Computed values

crystal & case & method & remark & areal density of Zr(film)–Pt(electrode) contacts [per nm²] & min. contact length (film Zr to electrode Pt) [Å] & average contact length d_avg from zirconium in the film to platinum in the electrode [Å] \\
\hline
slab of Pca2_1 Hf0.5Zr0.5O2(111) in contact on both sides with the (111) surface of short-circuited platinum electrodes & 4 cation planes thick, ordered alloy, fcc Pt strained to fit the film, abrupt single-domain model, polarization counted from cubic fluorite, at the interface that the polarization points away from & r²SCAN+rVV10 & not checked against measurements; an electrode reconstructed & 11.0 & 3.08 & 3.41 \\